First-principles data

formula & space group & method & cohesive energy by AFQMC [eV per atom] & share of the cohesive energy that comes from correlation [%] & lab value \\
\hline
2H-gallium phosphide & - & AFQMC on cohesion (with the RPA's size correction) & 3.75 & 45.7 & GaP (zincblende, F-43m): cohesive energy 3.51 eV per atom \\
Ba₃Y₂O₅F₂ & I4/mmm & AFQMC on cohesion (with the RPA's size correction) & 6.06 & 30 & - \\